monoclinic hafnium(IV) oxide (P2_1/c), defect pair of a S-on-O substitution and a Sr-on-Hf substitution, charge -1, spin 1/2, on the O site with 3 Hf at a mean 2.08 Å, about C1 symmetry, nucleus: O with 3 Hf at 2.06 to 2.25 Å and 1 S at 2.33 Å, 2.33 Å from the atom with the most spin / PBEsol on HSE06 geometries (remark: this charge is never the stable one) / isotropic ¹⁷O hyperfine coupling a -39.7 MHz / axial ¹⁷O hyperfine coupling b (A∥ = a + 2b) -42.5 MHz / quadrupole coupling eQVzz/h of ¹⁷O -2.81 MHz / net spin on the atom (in its Voronoi cell) 0.266 electrons